Calculated properties

## polar orthorhombic (Pca21) Hf0.5Zr0.5O2 with Ge on 6.25% of the cation sites, clamped to the polar phase's (111) plane at +2% biaxial strain, in its own lowest orientation, one quasi-random Hf15Zr15Ge2O64 cell
HSE06 on r2SCAN+rVV10 geometries results
remark: not checked against measurements
highest occupied state relative to that of the polar Pca2_1 film (anion alignment): 0.00 eV
CBM relative to the polar Pca21 film's CBM, anion-aligned: 0.00 eV